First-principles data

According to OFR2, L10 MnGa [P4/mmm] has a volumetric mass density of 7.97 g cm⁻³ and a D(EF) of 0.42 per eV per atom.

According to r²SCAN, W2AlGeSi2 [P4mm] has a volumetric mass density of 10.21 g cm⁻³, a signed distance to the hull of all other phases (positive above) of 26 meV per atom, a cohesive energy (E_coh) of 5.64 eV per atom and a D(EF) of 0.33 per eV per atom.

According to r²SCAN, Ti2MoN3 [P-3m1] has a volumetric mass density of 6.70 g cm⁻³, a signed distance to the hull of all other phases (positive above) of 107 meV per atom, a cohesive energy (E_coh) of 6.26 eV per atom and a D(EF) of 0.49 per eV per atom.

According to r²SCAN, GaSnSbO6 [P42nm] has a volume per atom of 11.2 Å3/atom.

At the r²SCAN level, Hf6Zn6N [Fd-3m] shows a volume per atom of 16.2 Å3/atom.

At the r²SCAN+rVV10 level, YInTe2 [P63/mmc] shows a volume per atom of 33.4 Å3/atom.

At the r²SCAN level, Sc3BO6 [Pnma] shows a volumetric mass density of 3.71 g cm⁻³, a signed distance to the hull of all other phases (positive above) of 35 meV per atom and a cohesive energy (E_coh) of 7.04 eV per atom.

According to r²SCAN+rVV10, Zn2ScTe4 [C2/m] has a formation energy per atom of -0.72 eV per atom.

At the r²SCAN level, TiTa2Au (001) [P4/nmm] shows an adsorption energy of intact H2O (r²SCAN) of -0.30 eV.

According to r²SCAN, CaLa7Bi7TeO32 [P2] has a bulk modulus B of 116 GPa.

According to r²SCAN, the (120) surface of MgSnP2 [Pna21] has a γ_surf of 0.72 J/m².

At the r²SCAN level, Ba3In2N4 [C2/c] shows a net spin moment of 0.00 μB/atom.

According to HSE06+D3, SrAg2GeS4 [P3221] has a formation energy per atom of -0.85 eV per atom.

At the HSE level, Bi2Ge2S5 [P-3m1] shows a calculated energy gap of 0.98 eV.

At the r²SCAN level, Ca2NiHfO6 (112) [P21/c] (treated as non-magnetic) shows a γ_surf of 1.79 J/m².

At the r²SCAN level, Co3Ga2Ge2 [R-3m] shows a net spin moment of 0.00 μB/atom.